BaCu4As2 [#65], under 10 GPa pressure by HSE06 hybrid DFT => density of states within about 0.2 eV of the Fermi level 0.256 states/eV per atom
CaLaIn4 [#44] by vdW-DF2 => density of states within about 0.2 eV of the Fermi level 0.610 states/eV per atom
BaPt2Cd2 [#139], under 3 GPa pressure by DFT (PBEsol) => density of states within about 0.2 eV of the Fermi level 0.404 states/eV per atom
delafossite PdCoO2 [#166], +1.5% [0001] uniaxial strain, lateral dimensions fixed by WC => density of states within about 0.2 eV of the Fermi level 0.201 states/eV per atom, mean Fermi velocity 4.373 10⁵ m/s
V2Al [#63], +3% biaxial (010) strain at constant perpendicular cell length by HSE06 hybrid DFT => density of states within about 0.2 eV of the Fermi level 0.568 states/eV per atom, energy relative to the unstrained cell 27.57 meV/atom, mean in-plane stress, positive in tension 10.13 GPa
Zr2GaN [R3m] by vdW-DF3-opt2 => density of states within about 0.2 eV of the Fermi level 0.403 states/eV per atom, mean Fermi velocity 4.304 10⁵ m/s
MoCuFeAl [P4mm] by r2SCAN meta-GGA => density of states within about 0.2 eV of the Fermi level 0.581 states/eV per atom, mean Fermi velocity 3.432 10⁵ m/s
Mg2Ge [#189] by AM05 => density of states within about 0.2 eV of the Fermi level 0.228 states/eV per atom